{"compound": "hydroxylated monoclinic ZrO2(-111), with 4.5 bridging OH per nm²", "system": "surface Zr atom (bonded to 6 O, and to N of the adsorbate; 1.2 Å below the adsorbate-free surface's top heavy atom) beside the adsorbed product of the step O-Zr(C5H5)(NMe2)2* → O-Zr(C5H5)(NMeCH2)* + HNMe2 (earlier: ZrCp(NMe2)3 binds at O-H and loses NMe2 as HNMe2), coverage 0.75 per nm²", "method": "PBEsol ΔSCF on r2SCAN+rVV10 geometries", "remark": "its lab check passed, but had no case like this; the product may have lower forms; less sure, as electrons probably drifted into a level that the hole pulls down; less sure for a transition metal in a compound", "Zr 3d5/2 binding energy shift relative to the substrate peak [eV]": 0.01}
{"compound": "pristine (001) facet of C54-type TiSi2", "system": "Zr atom (bonded to 4 N, and to Si of the surface) of intact adsorbed Zr(NMe2)4, coverage 0.64 per nm²", "method": "RPBE ΔSCF on r2SCAN+rVV10 geometries", "remark": "not checked against measurements; the thin slab distorts; the surface is metastable, as it has a lower form; a bond of the surface opens; less sure for a transition metal in a compound", "core-level Zr 3d5/2 binding-energy shift (relative to Zr bonded to 4 N in gaseous Zr(NMe2)4, after adding the adsorbate-free surface's work function) [eV]": -1.00}
{"compound": "amorphous InGaZnO4 with 6.9 OH per nm²", "system": "Zr atom (in C6H16N2Zr; bonded to 2 N, and to 2 O of the surface) of the adsorbed product of the step O-H* + O-Zr(NEtMe)3* → (O)2Zr(NEtMe)2* + HNEtMe (earlier: Zr(NEtMe)4 binds at O-H and loses NEtMe as HNEtMe), coverage 0.86 per nm²", "method": "PBEsol ΔSCF on r2SCAN+rVV10 geometries", "remark": "not checked against measurements; one small patch, and a learned potential made the glass; the surface is metastable, as it has a lower form; the product may have lower forms; less sure for a transition metal in a compound", "core-level Zr 3d5/2 binding-energy shift (relative to Zr bonded to 4 N in gaseous Zr(NEtMe)4) [eV]": 0.02}
{"compound": "amorphous Al2O3 with 7.2 OH per nm²", "system": "Zr atom (bonded to 3 N and 5 C) of intact adsorbed ZrCp(NMe2)3, coverage 0.45 per nm²", "method": "r2SCAN ΔSCF on r2SCAN+rVV10 geometries", "remark": "not checked against measurements; one small patch, and a learned potential made the glass; the surface is metastable, as it has a lower form; at best metastable, as a reacted form is lower; a bond of the surface opens; less sure for a transition metal in a compound", "Zr 3d5/2 CLS relative to gas-phase ZrCp(NMe2)3 reference (Zr bonded to 3 N and 5 C) [eV]": 0.91, "initial-state part of the Zr 3d5/2 shift (relative to Zr bonded to 3 N and 5 C in gaseous ZrCp(NMe2)3) [eV]": 1.55, "final-state (screening) part of the Zr 3d5/2 shift (relative to Zr bonded to 3 N and 5 C in gaseous ZrCp(NMe2)3) [eV]": -0.64}
{"compound": "silylated SiO2 (α-cristobalite, (101) face) with 2.4 –OSi(CH₃)₃ and 2.4 residual OH per nm²", "system": "Zr atom (in a molecule with no bond to the surface; bonded to 4 N) of intact adsorbed Zr(NMe2)4, coverage 0.61 per nm²", "method": "r2SCAN ΔSCF on r2SCAN+rVV10 geometries", "remark": "not checked against measurements; one of several forms of this termination; less sure for a transition metal in a compound", "CLS of Zr 3d5/2 relative to Zr coordinated to 4 N in Zr(NMe2)4 vapour [eV]": -0.64, "initial-state part of the Zr 3d5/2 shift (relative to Zr bonded to 4 N in gaseous Zr(NMe2)4) [eV]": -0.02, "final-state (screening) part of the Zr 3d5/2 shift (relative to Zr bonded to 4 N in gaseous Zr(NMe2)4) [eV]": -0.62}
{"compound": "a-HfO2 functionalized with OH at 6.7 groups/nm²", "system": "Zr atom (in Cl3Zr; bonded to 3 Cl, and to 2 O of the surface) of the adsorbed product of the step O-H* + ZrCl4 → O-ZrCl3* + HCl, coverage 0.84 per nm²", "method": "HSE06 ΔSCF on r2SCAN+rVV10 geometries", "remark": "not checked against measurements; one small patch, and a learned potential made the glass; the product may have lower forms; less sure for a transition metal in a compound", "EB(Zr 3d5/2) − EB(Zr 3d5/2 of Zr bonded to 4 Cl in gas-phase ZrCl4) [eV]": -2.90}
{"compound": "hydroxyl-terminated hexagonal La2O3(0001) with a surface OH density of 10.0 nm⁻²", "system": "Zr atom (in C6H18N3Zr; bonded to 3 N, and to 3 O of the surface) of the adsorbed product of the step O-H* + Zr(NMe2)4 → O-Zr(NMe2)3* + HNMe2, coverage 0.83 per nm²", "method": "HSE06 ΔSCF on r2SCAN+rVV10 geometries", "remark": "not checked against measurements; one of several forms of this termination; the surface is metastable, as it has a lower form; the product may have lower forms; a little less sure, as it converged slowly; less sure for a transition metal in a compound", "CLS of Zr 3d5/2 relative to Zr coordinated to 4 N in Zr(NMe2)4 vapour [eV]": -1.28}
{"compound": "dimerized Si(100) (2×1) with a monolayer of F, one on each dimer atom", "system": "Zr atom (bonded to 4 N, and to F of the surface) of intact adsorbed Zr(NMe2)4, coverage 0.85 per nm²", "method": "r2SCAN ΔSCF on r2SCAN+rVV10 geometries", "remark": "not checked against measurements; at best metastable, as a reacted form is lower; less sure for a transition metal in a compound", "CLS of Zr 3d5/2 relative to Zr coordinated to 4 N in Zr(NMe2)4 vapour [eV]": 1.23, "initial-state part of the Zr 3d5/2 shift (relative to Zr bonded to 4 N in gaseous Zr(NMe2)4) [eV]": 2.24, "final-state (screening) part of the Zr 3d5/2 shift (relative to Zr bonded to 4 N in gaseous Zr(NMe2)4) [eV]": -1.01}